Calculated properties

Crystal & System & Functional & Remark & log10 of the forward rate constant from the adsorbed state (s⁻¹) at 250 °C \\
\hline
amorphous HfO$_{2}$ surface bearing 6.7 OH groups per nm² & reaction [C6H5S]* + Hf(NMe2)4 → NMe2* + [C6H5S]Hf(NMe2)3 (Hf(NMe2)4 = tetrakis(dimethylamido)hafnium) at a full inhibitor layer of benzenethiol (bound by PhSH + OH* → C6H5S* + H2O; 4.2 per nm²), 1.19 nm² supercell, gas pressure 10 Pa & transition-state theory on optB88-vdW//r2SCAN+rVV10 & not checked against measurements; from a constrained structure, not a true saddle; one patch of a glass that a learned potential made; with estimated vibrations & -16.5 \\
clean (0001) surface of ruthenium & reaction HfCp2Cl2 → C10H9Cl2Hf* + H* (by C-H scission; HfCp2Cl2 = dichlorobis(cyclopentadienyl)hafnium) at a full inhibitor layer of acetylacetone (enol) (bound by Hacac → C5H7O2* + ½ H2; 2.5 per nm²), 1.57 nm² supercell, gas pressure 10 Pa & transition-state theory on rev-vdW-DF2//r2SCAN+rVV10 & not checked against measurements; an unconfirmed saddle; the inhibitors move aside, over an unknown barrier; with estimated vibrations & -2.9 \\
methylated amorphous SiO2 (a model of SiOCH), with 2.8 Si-CH3 and 1.4 OH per nm² & reaction GeH4 → GeH3* + H* (with the H going to the surface's O, opening one of the surface's Si-O bonds), 1.45 nm² cell, gas at 10 Pa & transition-state theory on optB88-vdW//r2SCAN+rVV10 & r2SCAN+rVV10 missed its lab check on sticking probabilities; a lower path may exist; one patch of a glass that a learned potential made; the slab may have a lower form; with estimated vibrations & -15.1 \\
non-crystalline RuO$_{2}$ skin on Ru(0001) carrying 3.8 OH groups per nm² (native oxide of ruthenium, modelled) & reaction [C2H3O2]* + Ru(tmm)(CO)3 → [C2H3O2]Ru(tmm)(CO)2* + CO (Ru(tmm)(CO)3 = tricarbonyl(trimethylenemethane)ruthenium) at a full inhibitor layer of acetic acid (bound by AcOH + OH* → C2H3O2* + H2O; 3.8 per nm²), less one molecule per cell,, 1.57 nm² supercell, gas pressure 10 Pa & transition-state theory on rev-vdW-DF2//r2SCAN+rVV10 & not checked against measurements; an unconfirmed saddle; its electronic state is in doubt; one patch of a glass that a learned potential made; the reference layer relaxed to a lower form; with estimated vibrations & -7.8 \\